DFT results

Cd2Ag4SiGeSe4Te4 (C2, monoclinic) by DFT (PBEsol) (remark: doubtful: the gap is so narrow that the bands may be inverted) → me* 0.05 m₀
Nb2SrBa3O9 (P-3m1, trigonal), +6.75% shear, axes [0001] and [11-20] by DFT (r2SCAN) (remark: doubtful) → me* 0.86 m₀
TaLi7O6 (R3, rhombohedral) by LMBJ (remark: doubtful) → me* 5.11 m₀
Sn2S3Se (P3m1, trigonal) by rev-vdW-DF2 → me* 0.33 m₀
Al2S3 (I41md) by BLYP → me* 0.46 m₀
C4H3BrN2 (P21/c) by DFT (LDA) → me* 4.12 m₀
LiH3O2 (C2/m) by r²SCAN+D4 → me* 0.56 m₀
C6H4Br2O2Se (Pc), at 1.5 GPa by rVV10 (remark: doubtful) → me* 0.90 m₀
BiCoS3 (C2/m, monoclinic) by LAK → me* 0.29 m₀
gallium(II) sulfide (R-3m, rhombohedral), biaxially strained by +2% in the (10-10) plane by r²SCAN+D3(BJ) (remark: doubtful) → me* 0.52 m₀
BiLaRb2S4 (P2/m, monoclinic), under 1 GPa pressure by DFT (r2SCAN) → me* 0.42 m₀
CsH (Pm-3m), +3% biaxial strain in the (111) plane, other dimensions held by vdW-DF-C09 → me* 0.36 m₀
BeCd5S3Te3 (Cm, monoclinic), (001) plane strained biaxially by -3.6%, remaining dimensions unchanged by DFT (PBEsol) → me* 0.13 m₀
HgAg2SiS4 (Pmn21, orthorhombic) by DFT (PBEsol) → me* 0.15 m₀
PtSi2O4 (P21/c, monoclinic), [100] axis strained by -3%, remaining dimensions unchanged by rev-vdW-DF2 → me* 0.68 m₀
Mo2TiHfO10 (P-1, triclinic), uniaxial strain ε = +0.8% along [001] by DFT (PBEsol) → me* 1.02 m₀
Ga4In2Te3S3 (Cm, monoclinic) by r²SCAN+D3(BJ) → me* 0.31 m₀
chalcopyrite CuGaTe2 (I-42d), +3% uniaxial strain along [100], other dimensions held by DFT (r2SCAN) → me* 0.06 m₀
In3Al3P4As2 (P3m1), +1% biaxial strain in the (0001) plane by PBEsol+D3 → me* 0.09 m₀
pyrite platinum pernitride by WC (remark: doubtful) → me* 0.72 m₀
CsHSe (P21/m, monoclinic) by PBEsol+D4 → me* 0.34 m₀
scandium(III) sulfide (Fddd, orthorhombic), (001) plane strained biaxially by +2.4%, remaining dimensions unchanged by DFT (PBEsol) (remark: doubtful) → me* 0.47 m₀
orthorhombic tridymite (silica) (C2221, orthorhombic), +5.4% shear, axes [001] and [100] by GLLB-SC → me* 0.60 m₀ [observed: SiO2 (amorphous): electron mass = 0.5 m_e (film, tunnelling effective mass, thermally grown thin oxide, Fowler-Nordheim tunnelling)]
C5H3Cl2HgI2N (C2/c, monoclinic) by r²SCAN+D3(BJ) → me* 1.28 m₀